{"formula": "HfTi4NbN6", "sg": "No. 6", "case": "B(i)⁰, 24-atom supercell, elemental reference states", "xc": "HSE06 hybrid DFT", "remark": "doubtful: it includes the strain energy of another functional's geometry", "E_form [eV]": 5.76}